Computed values

r²SCAN on HSE06 geometries predicts that a Ta substitutional on Hf (Ta(Hf)) in orthorhombic HfO2 [Pca21] (charge -1, spin 1, about C1 symmetry, nucleus: O with 3 Hf at 2.14 to 2.20 Å and 1 Ta at 2.17 Å, 2.17 Å from the atom with the most spin) (remark: the electron may be partly the host's own) has a ¹⁷O C_Q of -1.05 MHz and a Voronoi spin population of the atom of 0.060 electrons.

r²SCAN on HSE06 geometries gives the complex formed by a Sr substitutional on Hf and a W substitutional on Hf (Sr(Hf)–W(Hf)) in HfZrO4 [Pc] (polar orthorhombic phase, Hf and Zr in alternate (001) planes, charge +1, spin 1/2, about C1 symmetry, nucleus: O with 2 Hf at 2.02 to 2.15 Å and 1 Zr at 2.16 Å, 4.56 Å from the atom with the most spin) (remark: this charge is never the stable one) a ¹⁷O C_Q of 1.34 MHz and a Voronoi spin population of the atom of 0.026 electrons.

r²SCAN on HSE06 geometries gives an Os substitutional on Zr (Os(Zr)) in monoclinic ZrO2 [P21/c] (charge -1, spin 1/2, about C1 symmetry, nucleus: O with 3 Zr at 2.09 to 2.15 Å, 2.74 Å from the atom with the most spin) a ¹⁷O C_Q of 1.25 MHz and a Voronoi spin population of the atom of 0.048 electrons.

r²SCAN on HSE06 geometries predicts that a Pd substitutional on Al (Pd(Al)) in sapphire (Al2O3) (charge 0, spin 1/2, about C1 symmetry, nucleus: O with 4 Al at 1.85 to 1.98 Å, 4.7 Å from the atom with the most spin) has a ¹⁷O C_Q of 2.68 MHz and a Voronoi spin population of the atom of 0.009 electrons.